Simulation summary

crystal, symmetry, method, remark, net spin moment [μB per atom]
Nd2PdPb, I4/mcm, DFT (r2SCAN), 4f moments left out, 0.20
Cr3Co7Ga6, P4/mmm, DFT (r2SCAN), the magnetic order is undecided, 0.21